First-principles data

two-atom system of uncharged Lu and Hg in free space, lowest unrestricted SCF solution located
functional: scalar-relativistic r2SCAN
number of spin-up minus spin-down electrons with the atoms 1.6 Å apart: 3
number of spin-up minus spin-down electrons with the atoms 2 Å apart: 1
number of spin-up minus spin-down electrons with the atoms 2.2 Å apart: 1
number of spin-up minus spin-down electrons with the atoms 2.4 Å apart: 1
number of spin-up minus spin-down electrons with the atoms 2.6 Å apart: 1
number of spin-up minus spin-down electrons with the atoms 2.8 Å apart: 1

two-atom system of uncharged Lu and Re in free space, lowest unrestricted SCF solution located
functional: scalar-relativistic MP2
remark: less sure, as one determinant describes the pair poorly; unlike r2SCAN's
number of spin-up minus spin-down electrons with the atoms 2 Å apart: 0.00
number of spin-up minus spin-down electrons with the atoms 2.2 Å apart: 2

two-atom system of uncharged Os and Ir in free space, lowest unrestricted SCF solution located
functional: scalar-relativistic Hartree-Fock
remark: unlike r2SCAN's
number of spin-up minus spin-down electrons with the atoms 0.6 Å apart: 5
number of spin-up minus spin-down electrons with the atoms 1.1 Å apart: 5
number of spin-up minus spin-down electrons with the atoms 1.8 Å apart: 5
number of spin-up minus spin-down electrons with the atoms 2 Å apart: 7